First-principles data

1. F/a-HfO2 at 6.7 F atoms nm⁻², surface Hf atom (bonded to 5 O, and to F of the adsorbate; 4.0 Å below the adsorbate-free surface's top heavy atom) beside reacted XeF2 (split into Xe (with no bond to the surface) and 2 × F (on Hf)), surface concentration Γ = 0.84 nm⁻²: r2SCAN on r2SCAN+rVV10 geometries (remark: one small patch, and a learned potential made the glass; the surface is metastable, as it has a lower form; other products may be lower) net Bader charge of the hafnium atom in the ground state 2.61 e, Bader charge on Hf in the core-hole state, including the charge of the hole 2.77 e